transition-state theory on optB88-vdW//r²SCAN+rVV10 gives the reaction Ru(EtCp)2 → RuC14H17* + H* (Ru(EtCp)2 = bis(ethylcyclopentadienyl)ruthenium) at a full inhibitor layer of (dimethylamino)trimethylsilane (bound by SiMe3(NMe2) → SiC3H9* + C2H6N*; 0.7 per nm²) on dried amorphous SiO2, with strained, exposed Si and 1.4 free OH per nm² (1.45 nm² cell, gas at 10 Pa) (remark: not checked against measurements; an unconfirmed saddle; one patch of a glass that a learned potential made; the slab has a lower form; with estimated vibrations) an Arrhenius activation energy of the surface reaction starting from the adsorbed state at 250 °C of 2.14 eV, a log10 of the forward rate constant from the adsorbed state (s⁻¹) at 250 °C of -9.6, a log10 of the reverse rate constant in s⁻¹ at 250 °C of 2.3 and a base-10 logarithm of the per-site forward rate in s⁻¹ at 250 °C, assuming no reverse reaction of -11.8.
transition-state theory on rev-vdW-DF2//r²SCAN+rVV10 predicts that the reaction O-H* + Mo(NtBu)2(NMe2)2 → O-Mo(NtBu)(NHtBu)(NMe2)2* (Mo(NtBu)2(NMe2)2 = bis(tert-butylimido)bis(dimethylamido)molybdenum) on amorphous HfO$_{2}$ surface bearing 6.7 OH groups per nm² (2.39 nm² slab cell, gas phase at 10 Pa) (remark: this method missed its lab check on sticking probabilities; one patch of a glass that a learned potential made; with estimated vibrations) has a log10 of the forward rate constant from the adsorbed state (s⁻¹) at 250 °C of 11.7.
transition-state theory on optB88-vdW//r²SCAN+rVV10 predicts that HfCl4 adsorbed on a full inhibitor layer of butylsilane (bound by SiH3(nBu) → SiC4H10* + H2; 6.3 per nm²), less one molecule per cell, on clean ruthenium (0001) surface (1.57 nm² slab cell, gas phase at 10 Pa) (remark: not checked against measurements; the reference layer relaxed to a lower form; with estimated vibrations) has a base-10 logarithm of the equilibrium fractional coverage of the intact adsorbate at 250 °C, without reactions of -8.4.
r²SCAN+rVV10 gives the reaction MoO2Cl2 → MoO2Cl* + Cl* at a full inhibitor layer of butanoic acid (bound by nPrCOOH → C4H7O2* + ½ H2; 5.6 per nm²) on clean TiN(100) surface (cell footprint 1.78 nm²) (remark: not checked against measurements; from a constrained structure, not a true saddle; its electronic state is in doubt; the adsorbed precursor is ionized, so this holds only at about one per cell) a barrier height measured from the adsorbed state of 3.15 eV.
r²SCAN+rVV10 gives the reaction Ru(EtCp)* + H2 → RuH(EtCp)* + H* (with that H on an atom that held the fragment) on hydroxylated monoclinic ZrO2(-111), with 4.5 bridging OH per nm², carrying the product of O-H* + Ru(EtCp)(NC4H4) → O-Ru(EtCp)* + pyrrole (cell footprint 1.33 nm²) (remark: not checked against measurements; the precursor's own reaction is doubtful) a reaction energy with the products still adsorbed, referenced to the separated reactants of -0.87 eV.
transition-state theory on r²SCAN+rVV10 gives tetrakis(ethylmethylamido)hafnium adsorbed on a full inhibitor layer of butanethiol (bound by BuSH → C4H9S* + ½ H2; 6.1 per nm²), less one molecule per cell, on clean tungsten (110) surface (1.48 nm² slab cell, gas phase at 10 Pa) (remark: not checked against measurements; the reference layer relaxed to a lower form; with estimated vibrations) a base-10 logarithm of the equilibrium fractional coverage of the intact adsorbate at 250 °C, without reactions of -10.6.
optB88-vdW//r²SCAN+rVV10 predicts that the reaction [C2H3O2]* + HfCp(OMe)3 → OMe* + [C2H3O2]Hf(C5H5)(OMe)2* (HfCp(OMe)3 = (cyclopentadienyl)trimethoxohafnium) at a full inhibitor layer of acetic acid (bound by AcOH → C2H3O2* + ½ H2; 6.7 per nm²), less one molecule per cell, on clean copper (111) surface (cell footprint 1.48 nm²) (remark: not checked against measurements) has an apparent barrier (transition state vs. separated reactants) of 0.33 eV, a barrier height measured from the adsorbed state of 1.27 eV and a reaction energy with the products still adsorbed, referenced to the separated reactants of -0.76 eV.